| crystal | space group | system | theory | remark | result |
|---|---|---|---|---|---|
| AlN | - | (Sc_Al–V_Al) defect complex, charge -2, spin 1/2, about C1 symmetry, nucleus: N with 4 Al at 1.89 to 1.90 Å, 2.89 Å from the atom with the most spin | DD-PBE0 on HSE06 geometries | - | isotropic hyperfine parameter A_iso of ¹⁴N 4.16 MHz; nitrogen-14 anisotropic hyperfine parameter (A∥ − a)/2 2.02 MHz; ¹⁴N nuclear quadrupole coupling constant -0.05 MHz; Voronoi atomic spin population ρ 0.034 electrons |
| BN | F-43m | (C_N–Mg_B) defect complex, charge +1, spin 1/2, about C1 symmetry, nucleus: N with 4 B at 1.55 to 1.57 Å, 2.39 Å from the atom with the most spin | DD-PBE0 on HSE06 geometries | probably depends on the cell's size | isotropic hyperfine parameter A_iso of ¹⁴N 4.63 MHz; nitrogen-14 anisotropic hyperfine parameter (A∥ − a)/2 3.87 MHz; ¹⁴N nuclear quadrupole coupling constant 0.47 MHz; Voronoi atomic spin population ρ 0.060 electrons |
| β-Si3N4 | P6_3/m | (Al_Si–Al_Si) defect complex, charge -1, spin 1/2, about Cs symmetry, nucleus: N with 3 Si at 1.74 to 1.75 Å, 2.84 Å from the atom with the most spin, mean of 2 alike | r2SCAN on HSE06 geometries | in a test radical the isotropic part was over 25% off the all-electron value | isotropic hyperfine parameter A_iso of ¹⁴N 7.66 MHz; nitrogen-14 anisotropic hyperfine parameter (A∥ − a)/2 5.06 MHz |
| GaN | - | point defect Rh_i, charge 0, spin 1/2, about C1 symmetry, nucleus: N with 3 Ga at 1.85 to 2.10 Å and 1 Rh at 1.92 Å, 1.92 Å from the atom with the most spin | PBEsol on HSE06 geometries | - | isotropic hyperfine parameter A_iso of ¹⁴N 7.96 MHz; nitrogen-14 anisotropic hyperfine parameter (A∥ − a)/2 12.5 MHz; Voronoi atomic spin population ρ 0.258 electrons |